1. rhombohedral CuRhS₂ (space group R3m, no. 160): r2SCAN shifted to the HSE06 gap ordinary index n_o at 589 nm (E ⊥ c) 5.33, n_c(589 nm) 4.89
2. triclinic C₁₄H₁₀O₂ (space group P1̄, no. 2): r2SCAN+rVV10 shifted to the HSE06 gap refractive index nearly perpendicular to (100) at a wavelength of 589 nm 1.57, refractive index at 589 nm for light polarized at 55° to b 2.18, refractive index at 34° from [001] at a wavelength of 589 nm 2.21